Calculated properties

## monoclinic OsSc₄Cl₄ [C2/c, no. 15]
HSE results
theoretical smallest direct gap: 1.47 eV

## orthorhombic GaPdBa [Pnma, no. 62]
r²SCAN results
formation energy from the elements: -0.61 eV per atom

## cubic SnCdAu [F4̄3m, no. 216]
phonons alone in r²SCAN, at 300 K results
electronic mean free path ℓ at T = 300 K calculated with r²SCAN: 15.2 nm

## orthorhombic MoNbB₃ [Cmcm, no. 63]
r²SCAN results
bulk modulus: 307 GPa

## orthorhombic tetraarsenic triselenide [Pnma, no. 62]
HSE06+D3 results
theoretical smallest direct gap: 1.76 eV
ρ_calc: 4.96 g cm⁻³
signed distance to the hull of all other phases (positive above): 55 meV per atom

## cubic TcMg [Pm3̄m, no. 221]
r²SCAN+rVV10 results
formation energy from the elements: 0.52 eV per atom

## triclinic Fe₁₄O₁₅ [P1̄, no. 2]
r²SCAN+U results
r2SCAN+U BTE phonon MFP at 50% thermal conductivity accumulation at 300 K: 41.2 nm
relative weight of four-phonon processes in the scattering of heat-conducting phonons at 300 K (r2SCAN+U Boltzmann transport): 4.6 %
r2SCAN+U lattice thermal conductivity at 300 K for a grain size of 50 nm, normalized to the bulk value: 60.7 %

## orthorhombic Zn₂MgTe₃ [Imm2, no. 44]
HSE results
theoretical smallest direct gap: 2.56 eV

## monoclinic NdNa₂P₅O₁₅ [Cc, no. 9]
r²SCAN results
remark: 4f moments left out
net spin moment: 0.00 Bohr magnetons per atom

## Rb2TeS [Pnma]
strained cells' levels (r²SCAN, without spin-orbit coupling) results
hole deformation potential Ξh: 1.3 eV

## SrAu3Ga4 [P4/mmm], (101) surface
r²SCAN results
electron work function: 3.33 eV

## NaGdPd2F8 [I422]
r²SCAN results
formation energy from the elements: -2.66 eV per atom

## orthorhombic ZrAg₂F₇ [Cmcm, no. 63]
PBE0 results
theoretical energy band gap: 3.47 eV

## HfGeTe3 [Pnma]
r²SCAN+D4 results
bulk modulus: 19 GPa

## orthorhombic TaCuRb₂Te₄ [Fddd, no. 70], temperature: 300
derived from AMSET without the carriers' screening of phonons (r²SCAN's bands fitted to HSE06's, with spin-orbit coupling), and from the phonons' Boltzmann equation (r²SCAN+rVV10) results
dimensionless figure of merit at 600 K, optimised over electron concentration, with the phonon thermal conductivity scaled from 300 K: 0.53

## orthorhombic ZnMg₂S₃ [Cmc2₁, no. 36]
r²SCAN results
ρ_calc: 2.69 g cm⁻³
signed distance to the hull of all other phases (positive above): 24 meV per atom
cohesive energy: 3.71 eV per atom

## tetragonal Hg₂SeS [P4̄m2, no. 115]
DFT-LDA results
shear modulus G: 15 GPa
elastic modulus (E): 42 GPa

## triclinic Ti₇Fe₉O₂₄ [P1, no. 1]
r²SCAN+U results
formation energy from the elements: -2.47 eV per atom

## rhombohedral SnSb₃ [R3̄m, no. 166]
r²SCAN results
formation energy from the elements: 0.04 eV per atom

## monoclinic Li₄Ni₃Ti₃O₁₆Te₂ [Cm, no. 8]
r²SCAN results
volume: 10.7 Å^3/atom

## orthorhombic GaSbTe [Pnma, no. 62]
r²SCAN+rVV10 results
bulk modulus: 29 GPa

## tetragonal SnZnTl₂Te₄ [I4̄2m, no. 121]
r²SCAN with the gap of HSE06, with independent particles results
largest principal refractive index in the long-wavelength limit: 3.51
effective single-oscillator energy: 3.3 eV

## Mn7InN2 [P4/mmm]
r²SCAN results
ρ_calc: 6.68 g cm⁻³
signed distance to the hull of all other phases (positive above): 1 meV per atom
cohesive energy: 3.78 eV per atom
N(EF): 0.53 per eV per atom

## D022 tantalum trialuminide
Meep, on r²SCAN results
WGP ER (λ = 365 nm): 42.5 dB
transmittance of the wire-grid polariser at a wavelength of 365 nm: 65 %